Calculations on the reaction HfCl4 → HfCl3* + Cl* at a full inhibitor layer of butanethiol (bound by BuSH → C4H9S* + ½ H2; 6.1 per nm²) on bare (0001) face of cobalt (simulation cell cross-section 1.47 nm²) with r2SCAN+rVV10 (remark: not checked against measurements; an inhibitor lifts off the surface, over an unknown barrier; from a constrained structure, not a true saddle; includes a rearrangement of the surface) yield a transition-state energy relative to the separated reactants of 1.92 eV, an activation barrier relative to the adsorbed state of 2.23 eV and a shift of the transition-state energy by the inhibitor, inhibited less uninhibited surface, each at its best site of 3.99 eV. Calculations on the reaction MoF6 → MoF5* + F* on amorphous WO₃ with 4.1 OH/nm² (model of the native oxide on W) (simulation cell cross-section 1.46 nm²) with r2SCAN+rVV10 (remark: this method missed its lab check on barriers; from a constrained structure, not a true saddle; one patch of a glass that a learned potential made) yield a transition-state energy relative to the separated reactants of -0.87 eV. With rev-vdW-DF2//r2SCAN+rVV10, we obtain for the reaction Ru(tmm)(CO)3 → Ru(tmm)(CO)2* + CO* (Ru(tmm)(CO)3 = tricarbonyl(trimethylenemethane)ruthenium) at a full inhibitor layer of 1-hexyne (bound by BuCCH → C6H9* + ½ H2; 6.3 per nm²) on bare (0001) face of ruthenium (simulation cell cross-section 1.57 nm²) (remark: not checked against measurements; from a constrained structure, not a true saddle) a transition-state energy relative to the separated reactants of 7.90 eV, an activation barrier relative to the adsorbed state of 8.21 eV and a shift of the transition-state energy by the inhibitor, inhibited less uninhibited surface, each at its best site of 11.24 eV. Calculations on the reaction [S]* + Ta(NtBu)(NMe2)3 → NMe2* + [S]Ta(NtBu)(NMe2)2 (Ta(NtBu)(NMe2)3 = (tert-butylimido)tris(dimethylamido)tantalum) at a full inhibitor layer of butanethiol (bound by BuSH → C4H9* + S* + ½ H2; 2.7 per nm²), less one molecule per cell, on bare (110) face of tungsten (simulation cell cross-section 1.48 nm²) with r2SCAN+rVV10 (remark: not checked against measurements) yield a transition-state energy relative to the separated reactants of -0.53 eV, an activation barrier relative to the adsorbed state of 0.57 eV and an energy of the separated products relative to the separated reactants of 2.78 eV. Calculations on the reaction B-N + NH3 → B-NH2 + H-N of one molecule with one B-N bond in amorphous SiBCN with 8% H (modelled as Si28B24N54C8H10) (at one 1.51 Å bond picked for a low product, with the attacked B bonded to 3 N, and the leaving N to 1 B and 2 Si at angles of 96° and 105° to the bond) with r2SCAN+rVV10 (remark: barely checked against measurements; the glass is a bond-switching model; other bonds change too; this glass's gap and easiest reactions may be those of defects; probably about 0.2 eV too low, to judge by coupled cluster on molecules; the search may have missed a lower form) yield a TS energy (relative to the isolated molecule and bare glass) of 6.35 eV and an energy barrier relative to the most stable pre-reaction complex at the bond of 7.01 eV. Calculations on the reaction Si-O + HF → Si-F + H-O of one molecule with one Si-O bond in phosphosilicate glass (PSG) with P:Si = 1:8 (Si₃₂P₄O₇₄ model) (for one 1.62 Å Si–O bond chosen for its low-energy transition state, attacked Si coordinated by 4 O, leaving O by 2 Si, Si–O–Si angle 132°) with r2SCAN+rVV10 (remark: barely checked against measurements; the glass is a bond-switching model; probably about 0.2 eV too low, to judge by coupled cluster on molecules) yield a TS energy (relative to the isolated molecule and bare glass) of 0.43 eV and an energy barrier relative to the most stable pre-reaction complex at the bond of 1.08 eV. With r2SCAN+rVV10, we obtain for the reaction Si-O + H2 → Si-H + H-O of one molecule with one Si-O bond in a-SiOCN (11 at.% H, Si₄₀O₄₀N₁₈C₁₀H₁₄ supercell) (lowest identified by screening such bonds) (remark: barely checked against measurements; the glass is a bond-switching model; probably about 0.2 eV too low, to judge by coupled cluster on molecules) a TS energy (relative to the isolated molecule and bare glass) of 1.71 eV. Calculations on the reaction Ru(tmm)(CO)3 → C7H5O3Ru* + H* (by C-H scission, and then H2O leaves to the gas; Ru(tmm)(CO)3 = tricarbonyl(trimethylenemethane)ruthenium) at a full inhibitor layer of acetylacetone (enol) (bound by Hacac + OH* → C5H7O2* + H2O; 2.8 per nm²), less one molecule per cell, on wurtzite CoO(0001) with 5.7 bridging OH per nm² (a model of cobalt's native oxide) (1.40 nm² cell) with HSE06-D3(BJ)//r2SCAN+rVV10 (remark: not checked against measurements; an unconfirmed saddle; other bonds change too) yield a transition-state energy relative to the separated reactants of 0.19 eV, an activation barrier relative to the adsorbed state of 0.84 eV and a shift of the transition-state energy by the inhibitor, inhibited less uninhibited surface, each at its best site of -0.08 eV. Calculations on the reaction O-H* + Hf(NMe2)4 → O-Hf(NMe2)3* + HNMe2 (Hf(NMe2)4 = tetrakis(dimethylamido)hafnium) at a full inhibitor layer of 3-hexyne (bound by hexyne + H* → C6H11*; 2.7 per nm²) on a-TiO₂ slab with 4.1 surface OH per nm² (simulation cell cross-section 1.46 nm²) with rev-vdW-DF2//r2SCAN+rVV10 (remark: not checked against measurements; an unconfirmed saddle; one patch of a glass that a learned potential made) yield a transition-state energy relative to the separated reactants of 0.56 eV, an activation barrier relative to the adsorbed state of 1.08 eV and a shift of the transition-state energy by the inhibitor, inhibited less uninhibited surface, each at its best site of 2.32 eV. With rev-vdW-DF2//r2SCAN+rVV10, we obtain for the reaction O-H* + Mo(MeCp)(CO)2(NO) → O-Mo(CO)2(NO)* + MeCpH (Mo(MeCp)(CO)2(NO) = dicarbonyl(methylcyclopentadienyl)(nitrosyl)molybdenum) at a full inhibitor layer of bis(dimethylamino)dimethylsilane (bound by SiMe2(NMe2)2 + H* → SiC4H12N* + C2H7N; 1.8 per nm²), less one molecule per cell, on amorphous Al2O3 with 7.2 OH per nm² (1.11 nm² cell) (remark: not checked against measurements; one patch of a glass that a learned potential made; the slab has a lower form) a transition-state energy relative to the separated reactants of 0.61 eV, an activation barrier relative to the adsorbed state of 1.48 eV, a shift of the transition-state energy by the inhibitor, inhibited less uninhibited surface, each at its best site of 0.30 eV, a reaction energy with the products still adsorbed, referenced to the separated reactants of 0.30 eV and an energy of the separated products relative to the separated reactants of 0.76 eV. With optB88-vdW//r2SCAN+rVV10, we obtain for the reaction O-H* + Hf(MeCp)2Me(OMe) → O-Hf(MeCp)2Me* + MeOH (Hf(MeCp)2Me(OMe) = methoxo(methyl)bis(methylcyclopentadienyl)hafnium) at a full inhibitor layer of butylphosphonic acid (bound by BuPO3H2 + OH* → PC4H10O3* + H2O; 3.4 per nm²), less one molecule per cell, on a-SiO₂ slab with 4.1 surface OH per nm² (simulation cell cross-section 1.45 nm²) (remark: not checked against measurements; a spectator ligand has slipped on or left its metal; from a constrained structure, not a true saddle; one patch of a glass that a learned potential made; the slab has a lower form) a transition-state energy relative to the separated reactants of 0.13 eV, an activation barrier relative to the adsorbed state of 1.42 eV and a shift of the transition-state energy by the inhibitor, inhibited less uninhibited surface, each at its best site of 1.30 eV. Calculations on the reaction Si-O + HCl → Si-Cl + H-O of one molecule with one Si-O bond in Si₂₇C₁₈O₄₅H₅₄ model of organosilicate glass (SiCOH) with a methyl-to-silicon ratio of 2:3 (attack at the Si of one SiO4 unit, 1.62 Å bond taken as typical, leaving O shared by 2 Si with a bridging angle of 139°) with r2SCAN on r2SCAN+rVV10 geometries (remark: barely checked against measurements; the glass is a bond-switching model; probably about 0.2 eV too low, to judge by coupled cluster on molecules) yield a TS energy (relative to the isolated molecule and bare glass) of 1.52 eV and an energy barrier relative to the most stable pre-reaction complex at the bond of 1.71 eV. With optB88-vdW//r2SCAN+rVV10, we obtain for the reaction [C4H10O3P]H* + Hf(MeCp)2Me(OMe) → [C4H10O3P]Hf(MeCp)2(OMe)* + CH4 (Hf(MeCp)2Me(OMe) = methoxo(methyl)bis(methylcyclopentadienyl)hafnium) at a full inhibitor layer of butylphosphonic acid (bound by BuPO3H2 + OH* → PC4H10O3* + H2O; 3.3 per nm²) on a-HfO₂ slab with 6.7 surface OH per nm² (simulation cell cross-section 1.19 nm²) (remark: not checked against measurements; one patch of a glass that a learned potential made) a transition-state energy relative to the separated reactants of -0.20 eV and an activation barrier relative to the adsorbed state of 0.98 eV. With optB88-vdW//r2SCAN+rVV10, we obtain for the reaction [CHO2]* + Mo(CO)6 → [CHO2]Mo(CO)5* + CO at a full inhibitor layer of HCOOH (bound by HCOOH + NH2* → CHO2* + NH3; 4.3 per nm²) on amorphous Si3N4 with 4.3 NH2 and 4.3 NH per nm² (1.16 nm² cell) (remark: not checked against measurements; an unconfirmed saddle; its edge-sharing tetrahedra may be unusually reactive; one patch of a glass that a learned potential made; the slab has a lower form) a transition-state energy relative to the separated reactants of 0.66 eV and an activation barrier relative to the adsorbed state of 1.37 eV. Calculations on the reaction O-H* + HfCl4 → O-HfCl3* + HCl at a full inhibitor layer of butanethiol (bound by BuSH + OH* → C4H9S* + H2O; 3.1 per nm²) on a-Ta₂O₅ slab with 4.7 surface OH per nm² (simulation cell cross-section 1.27 nm²) with optB88-vdW//r2SCAN+rVV10 (remark: not checked against measurements; an unconfirmed saddle; one patch of a glass that a learned potential made; the slab has a lower form) yield a transition-state energy relative to the separated reactants of -0.68 eV, an activation barrier relative to the adsorbed state of 0.75 eV and a shift of the transition-state energy by the inhibitor, inhibited less uninhibited surface, each at its best site of 0.66 eV. With r2SCAN+rVV10, we obtain for the reaction Si-H + NH3 → Si-NH2 + H2 of one molecule with one Si-H bond in hydrogenated amorphous SiCN with 39 atomic percent hydrogen (simulated as Si₃₆N₂₂C₂₈H₅₄) (H bound to 1 Si is displaced from Si with 1 H and 3 C ligands, at a single representative 1.49 Å bond) (remark: barely checked against measurements; the glass is a bond-switching model; probably about 0.2 eV too low, to judge by coupled cluster on molecules) a TS energy (relative to the isolated molecule and bare glass) of 1.66 eV and an energy barrier relative to the most stable pre-reaction complex at the bond of 1.76 eV.